{"formula": "gaseous SeMe(NHtBu)", "xc": "PBE0-D3(BJ)", "total dipole moment [D]": 0.78, "E(HOMO) [eV]": -6.11, "computed H-L gap [eV]": 5.87, "zero-point energy (ZPE) [kJ mol⁻¹]": 461.6, "standard molar entropy S°_m(298 K) [J/(mol K)]": 411, "harmonic frequency of the mode with the highest IR intensity [1/cm]": 3118}